First-principles data

YAlN2 (space group P-6m2) was studied in DFT-PBEsol, where its hole mass (harmonic mean over directions) equals 0.208 m_e, its shear modulus (Hill average) equals 53.21 GPa, its Young's modulus (Hill average) equals 143.1 GPa, its elastic constant C11 equals 201.2 GPa and its elastic constant C12 equals 170.3 GPa.
Within DFT-PBEsol, spinel MgRh2O4 (+2% biaxial strain in the (111) plane, other dimensions held) is found to have a hole mass (harmonic mean over directions) of 2.786 m_e and a mean in-plane stress, positive in tension of 7.573 GPa.
Cs2TeCl3Br3 (space group R3m) was studied in r²SCAN+rVV10, where its hole mass (harmonic mean over directions) equals 1.691 m_e.
AuAlO2 (space group R-3m) was studied in r²SCAN+rVV10, where its hole mass (harmonic mean over directions) equals 0.426 m_e.
Within DFT-PBE, Al6P3As2Sb (space group C2) (+1.2% shear strain between [010] and [001]) is found to have a hole mass (harmonic mean over directions) of 0.282 m_e.
Within DFT-PBE, GaAlS3 (space group Cc) is found to have a hole mass (harmonic mean over directions) of 1.444 m_e.
Within DFT-PBEsol, ScAlO3 (space group R3c) is found to have a hole mass (harmonic mean over directions) of 1.070 m_e.
Within DFT-PBEsol, Ca3AsPO8 (space group R3m) (+3% uniaxial strain along [11-20]) (remark: doubtful) is found to have a hole mass (harmonic mean over directions) of 2.617 m_e.